First-principles data

At the r²SCAN+U level, a neutral O vacancy in CrGeSbO6 (space group P42nm) shows a change of the net moment by a vacancy of 0.00 μB.
According to r²SCAN, V_{Cu}^{0} in Cu2SrGeSe4 (space group No. 40) has a change of the net moment by a vacancy of 0.00 μB.
At the r²SCAN level, V_{S}^{0} in Ga16Sr8S31 (space group No. 1) shows a change of the net moment by a vacancy of 0.00 μB.
According to r²SCAN, a neutral Zn vacancy in Tb2PtZn (space group P21/m) (remark: 4f moments left out) has a change of the net moment by a vacancy of 0.00 μB.
At the r²SCAN level, V_{O}^{0} in RuInO4 (space group No. 14) shows a change of the net moment by a vacancy of 1.9 μB.
According to r²SCAN, V_{C}^{0} in Nb2HfC2 (space group No. 160) has a change of the net moment by a vacancy of 0.00 μB.
According to r²SCAN, V_{O}^{0} in geikielite (TiMgO3) has a change of the net moment by a vacancy of 0.00 μB.
At the r²SCAN level, a neutral Ni vacancy in Ni3Si (space group Pm-3m) shows a change of the net moment by a vacancy of 0.00 μB.
According to r²SCAN, V_{N}^{0} in hexagonal GaN has a change of the net moment by a vacancy of 0.00 μB.
At the r²SCAN+U level, V_{Mo}^{0} in Mo2CaO4 (space group No. 227) shows a change of the net moment by a vacancy of 0.00 μB.
According to r²SCAN, a neutral V vacancy in VFeSb (space group F-43m) has a change of the net moment by a vacancy of 4.79 μB.
According to r²SCAN, V_{O}^{0} in wolframite-type MoMgO4 has a change of the net moment by a vacancy of 0.00 μB.
At the r²SCAN+rVV10 level, V_{Te}^{0} in BeCd4Te5 (space group No. 82) shows a change of the net moment by a vacancy of 0.00 μB.
At the r²SCAN level, V_{Al}^{0} in chalcopyrite AlLiTe2 shows a change of the net moment by a vacancy of 1 μB.
At the r²SCAN level, V_{O}^{0} in delafossite AgLuO2 shows a change of the net moment by a vacancy of 0.00 μB.
At the r²SCAN level, V_{Ti}^{0} in Al16Fe7Ti6 (space group No. 225) shows a change of the net moment by a vacancy of -3.72 μB.